Simulation summary

Formula  Symmetry  System  Method  Remark  Result  measured
B2 CsBr  -  -  revTPSS  -  longitudinal velocity of sound 2.36 km s⁻¹; transverse acoustic velocity 1.39 km s⁻¹; θD 133 K  longitudinal speed of sound 2.478 km/s (CsCl type, single crystal, 298 K, Hill average of single-crystal constants, ultrasonic pulse), transverse speed of sound 1.393 km/s (CsCl structure, polycrystal, derived from elastic constants and density, VRH average), Debye temperature 144 K (calorimetric, approximate high-temperature limit)
Nd2Ti2O7  P21  -  BLYP  -  total (electronic + ionic) dielectric constant 41.1  static permittivity 36 (ceramic, microwave)
PbB4O7  No. 31  -  PBE+D3  -  enthalpy of formation -2.28 eV atom⁻¹  formation enthalpy -2858 kJ/mol (298 K)
zinc telluride (ZnTe)  No. 216  -  r2SCAN+rVV10  -  highest zone-center phonon frequency with LO-TO splitting 207 1/cm; longitudinal-optical (LO) phonon frequency at the Brillouin zone center 207 1/cm  zone-centre LO phonon 206 cm⁻¹ (zincblende, single crystal, 298 K, Raman scattering)
CdI2-type FeI2  -  -  rVV10  -  spin magnetic moment μS on the iron atom 3.36 μB  ordered moment 3.7 μB (CdI2 type, for Fe)
CdTm2S4 thiospinel  -  -  r2SCAN0  4f levels left out  computed direct band gap 3.11 eV  band gap 2.4 eV (spinel)
trigonal Bi2Mg3  -  -  SCAN  -  enthalpy of formation -0.27 eV atom⁻¹  formation enthalpy -36.5 kcal/mol, or -0.317 eV/atom
SbSBr  No. 62  structure from r2SCAN with the rVV10 vdW correction  HISS  -  computed energy gap 2.68 eV  optical gap 2.22 eV (optical absorption)
ZnAs2  P21/c  on the r2SCAN structure  HSE06 with spin-orbit coupling  -  computed direct band gap 0.90 eV  band gap 0.92 eV
manganese bromide (MnBr2)  No. 164  -  RPBE  in its own antiferromagnetic order  net magnetization 0.00 Bohr magnetons per atom  -
cotunnite-type SnCl2  Pnma  on the r2SCAN+rVV10 structure  PBEsol-1/2  -  computed energy gap 4.41 eV  band gap 3.9 eV
lithium barium gallium selenide (LiBa4Ga5Se12)  No. 114  structure from r2SCAN with the rVV10 vdW correction  G₀W₀@r2SCAN  -  computed direct band gap 3.46 eV  -